Formula & Symmetry & System & Theory & Result \\
\hline
NbVO4 & Pmma, orthorhombic & Hf_Nb, 1 out of 4 & r²SCAN & net spin moment of the cell 7 μB; largest spin moment on one atom 1.401 μB \\
InScS2 & R-3m, rhombohedral & - & LAK & hole mass (harmonic mean over directions) 0.327 m_e \\